DFT results

- MgY2Ag, (110)-oriented slab, about 10 Å thick, with Cd for the outermost Ag: MS-B86bl density of states within about 0.2 eV of the Fermi energy 1.041 states/eV per atom
- Ti2Fe (I4/mmm), (110) surface, 10.4 Å film: hybrid DFT (HSE06) density of states within about 0.2 eV of the Fermi energy 0.463 states/eV per atom
- (100)-oriented Ti2Co2Cu surface (P4/mbm), 10.0 Å film: vdW-DF-cx density of states within about 0.2 eV of the Fermi energy 0.960 states/eV per atom
- ScZr4In (Cmmm): HISS density of states within about 0.2 eV of the Fermi energy 0.585 states/eV per atom
- (0001)-oriented Au3Cu3Ga surface (P63/m), 11.2 Å film: BLYP density of states within about 0.2 eV of the Fermi energy 0.333 states/eV per atom
- (10-10)-oriented Mg3Y4Bi surface (R-3m), 7.7 Å film: r2SCAN+SOC density of states within about 0.2 eV of the Fermi energy 1.056 states/eV per atom
- RuNiCuAl2 (I4mm): LDA (VWN) density of states within about 0.2 eV of the Fermi energy 0.437 states/eV per atom
- (10-10)-oriented Zr2Ge surface (P-62m), 12.8 Å film: SOGGA density of states within about 0.2 eV of the Fermi energy 0.941 states/eV per atom
- YSc2Cu, (110) film, about 8 Å thick (on the ordered crystal's own axes), with Li for the outermost Sc: DFT (PBEsol) density of states within about 0.2 eV of the Fermi energy 1.172 states/eV per atom
- (100)-oriented Y4ZnGa3 surface (Imm2), 9.9 Å film: DFT (r2SCAN) density of states within about 0.2 eV of the Fermi energy 0.897 states/eV per atom
- (101)-oriented Mg2Au3Bi surface (P4/mmm), 15.8 Å film: r2SCAN+SOC density of states within about 0.2 eV of the Fermi energy 0.363 states/eV per atom
- NiAl5 (P4/mmm): hybrid DFT (HSE06) density of states within about 0.2 eV of the Fermi energy 0.301 states/eV per atom